Crystal, Space group, System, Functional, Remark, Result
clean Cu(100) surface, -, "C atom (in C5O5W; bonded to O and W) of reacted W(CO)6 (split into C5O5W (on Cu) and CO (on Cu)), coverage 0.99 × 10¹⁴ cm⁻²", RPBE ΔSCF on r2SCAN+rVV10 geometries, "its lab check passed, but had no case like this; other products may be lower; a charge-transfer final state, so the main line may lie higher", "C 1s binding energy (referenced to the Fermi level, calibrated to one measured line) 285.94 eV"
indium(III) arsenide(111) surface, F4̄3m, "21.2 Å thick slab, stepped cut, 8.64 × 8.64 Å surface cell, γ = 60°", r2SCAN, may depend on the slab's thickness, WF (the lower of its 2 distinct values) 4.4 eV; WF (the higher of its 2 distinct values) 4.7 eV
the aqueous cleavage of the Si-Si bond of SiH(OH)-SiH2 in the ring SiH(OH)(SiH2)5 (a cluster model of amorphous silicon) by HF2⁻, -, "3 further explicit waters, etchant at 1 mol/L, associative path", LC-ωPBE-D3(BJ)/SMD//B3LYP-D4, this method missed its lab check; the change with temperature is unreliable, log10 of the pseudo-first-order Eyring rate constant per bond in s⁻¹ at 80 °C and 1 mol/L etchant -0.1
CH₃NCH₂ on Al-terminated Ni₂Al₃(101̄1), -, -, detailed balance with unit sticking on rev-vdW-DF2, this method missed its lab check on binding energies, log10 of the desorption rate constant in s⁻¹ at 200 °C -8.2; log10 of the desorption rate constant in s⁻¹ at 300 °C -3.7; log10 of the desorption rate constant in s⁻¹ at 400 °C -0.5